harmonic transition-state theory on optB88-vdW//rev-vdW-DF2 run on reaction Ru(EtCp)(dmpd)* → Ru(cyclo[C(CHCH3)CHCHCHCH])(dmpd)* + H* on Ru(0001), dmpd: 2,4-dimethylpentadienyl (remark: the same calculation in rev-vdW-DF2 missed its lab check on barriers; an adsorbate's ring lies on the surface, and has nearly left its metal) finished: log10 of the reverse rate coefficient in s⁻¹ per surface site at 300 °C, for unit coverages of the reacting species = -12.3
r2SCAN meta-GGA run on amorphous indium gallium zinc oxide with an atomic ratio of In:Ga:Zn = 3:1:1, O atom (bonded to 3 In and 1 Zn; 3.14 Å from the defect) at an O vacancy (charge +2; the missing O was bonded to 2 In and 1 Ga; nearest metals Ga at 1.8 Å, In at 2.0 Å, In at 2.5 Å, In at 3.4 Å and Zn at 3.5 Å) (remark: such values missed their lab check; a learned potential made the glass; includes a lasting rearrangement of the glass; the sign means little, as η is near 1) finished: C_Q (e²qQ/h) of ¹⁷O = 2.83 MHz, asymmetry η_Q of the quadrupole coupling tensor = 0.94
rev-vdW-DF2 run on step Al(CH3)3F* + ZrF3* → Al(CH3)2F* + Zr(CH3)F3* on ZrAl3(110) (D0_23 structure, Al-terminated) (remark: this method missed its lab check; the saddle is only one stage's, and another may be higher; DFT didn't follow the whole path) finished: E_TS − E_IS, with the reactants adsorbed separately as the initial state = 0.39 eV
r2SCAN with semicore states run on amorphous indium gallium zinc oxide with an atomic ratio of In:Ga:Zn = 2:3:1, O atom (bonded to 1 In and 2 Zn at 1.90 to 2.07 Å), pristine structure from quench run 8 (remark: such values missed their lab check; a learned potential made the glass) finished: C_Q (e²qQ/h) of ¹⁷O = 5.71 MHz
HISS run on molecular O2 interstitial defect in amorphous InGaO (In/Ga = 3/1), void-adjacent site whose q = 0 configuration is triplet O2 with neither O metal-bound (remark: a learned potential made the glass; not checked against measurements, and a related check on crystals missed; one site in one model) finished: U_eff = 0.34 eV
HSE06 on r2SCAN geometries run on amorphous indium gallium zinc oxide with an atomic ratio of In:Ga:Zn = 1:4:1, Ga atom (bonded to 4 O; to 5 O without the defect; 2.07 Å from the defect) at an O vacancy (charge +2; the missing O was bonded to 1 In and 2 Ga; nearest metals Ga at 2.1 Å, In at 2.1 Å, Ga at 2.6 Å, Ga at 3.0 Å and In at 3.5 Å) (remark: such values missed their lab check; a learned potential made the glass) finished: gallium-71 quadrupolar coupling C_Q = -20.2 MHz
r2SCAN meta-GGA run on S on Si's site with added H near the interface of SiO2 on Si0.75Ge0.25(001) strained to Si, in the Si0.75Ge0.25, 3.9 Å away from interface 1 (remark: one site in one model; one charge is only metastable; the same calculation in HSE06 missed its lab check) finished: defect transition level (0/-1) above E_V of Si0.75Ge0.25 = 0.76 eV
LAK on r2SCAN geometries run on amorphous In-Ga oxide (In:Ga = 1:2), O atom (bonded to 3 Ga; 3.83 Å from the defect) at interstitial H (charge +1; as a hydroxyl; nearest metals Ga at 2.3 Å, Ga at 2.4 Å, In at 2.5 Å, Ga at 3.0 Å and In at 3.0 Å) (remark: such values missed their lab check; a learned potential made the glass) finished: C_Q (e²qQ/h) of ¹⁷O = 5.84 MHz